Compound  Symmetry  Case  Method  Remark  Result
slab model of the tetragonal Hf0.5Zr0.5O2 (110) surface (P42/nmc, free-standing, 8 cation layers)  -  indexed on a 3.6 × 3.6 × 5.2 Å cell, Hf and Zr in alternate planes, in-plane lattice relaxed, with areas as cut, bare  r2SCAN+rVV10  not checked against measurements; the k-mesh can miss a band edge  χ (bulk CBM, two-surface average) 3.48 eV
gas-phase reaction Rh(EtCp)(cod) + NH3 → Rh(NH2)(cod) + EtCpH  -  cod: 1,5-cyclooctadiene  transition-state theory on ωB97M(2)//PBE0-D3(BJ)  not checked against measurements; the saddle lies below the separated products; the barrier from the reactants' complex may be much higher  log10(k_obs/s⁻¹) under pseudo-first-order conditions, 100 Pa co-reactant, 200 °C -17.1; log10(k_obs/s⁻¹) under pseudo-first-order conditions, 100 Pa co-reactant, 300 °C -12.8; log10(k_obs/s⁻¹) under pseudo-first-order conditions, 100 Pa co-reactant, 400 °C -10.6
bulk HfF4  C2/c  etch reaction HfF4(s) + 2 CH3SH(g) → HfF2(SCH3)2(g) + 2 HF(g)  r2SCAN+rVV10  -  overall reaction energy, normalized per atom removed 4.56 eV
Ru  P6_3/mmc  copper impurity atoms dissolved  RPBE on r2SCAN geometries  the same calculation in r2SCAN missed its lab check on differences between solutes  equilibrium activation energy for diffusion by the vacancy mechanism, relative to its most stable site 4.37 eV